Computed values

Formula & Symmetry & Functional & Result \\
\hline
Au4 Y3 Zn2 & Amm2 & DFT-r2SCAN & ΔH$_{f}$ -0.80 eV/atom \\
Fe2 Ge1 Si1 Zr2 & Pmc2$_{1}$ & DFT-r2SCAN & mean E$_{vac}$ for a set of vacancies 2.34 eV \\
Pd4 Sc3 Sn1 & Im-3m & DFT-r2SCAN & ΔH$_{f}$ -0.81 eV/atom \\
(0001)-oriented Ba1 K2 O2 surface & R-3m & r²SCAN+D4 & E$_{surf}$ 0.05 J/m² \\
Ba2 O9 Ta5 & P4/mmm & DFT-r2SCAN & net magnetic moment μ 0.00 Bohr magnetons per atom \\
Na3 Nb2 O4 & P-3m1 & r²SCAN+rVV10 & mean atomic volume 12.4 Å^3/atom \\
Cu1 Lu1 O4 Zn2 & R-3m & DFT-r2SCAN & theoretical band gap E$_{g}$ 1.61 eV \\
N4 Pb3 Zr6 & P6$_{3}$/mmc & DFT-r2SCAN & mean atomic volume 17.4 Å^3/atom \\